DFT results

crystal, symmetry, case, method, computed energy gap [eV], experiment
ordered ZnTe0.5Se0.5, No. 115, -, HSE06, 1.98, "ZnTe0.5Se0.5 (alloy, F-43m): band gap 2.12 eV"
AsFCl2, Cm, at 1 GPa, HSE06+D3(BJ), 4.39, -
CGe2Mn2Zr2, No. 139, -, HSEsol, 0.00, -
As4CdCuGe2, No. 82, +1.2% biaxial strain in the (001) plane, HSE06, 0.00, -
intermetallic Zr2PdMn3Al2, No. 156, -, HSE06, 0.00, -
AgAu2AsS4, Pmn21, -, r²SCAN, 1.04, -
AsBiGaLa, No. 20, -, PBEsol, 0.00, -
intermetallic Ru2CoNiAl4, No. 99, on the lattice of Ru2PtNiAl4, PBEsol, 0.00, -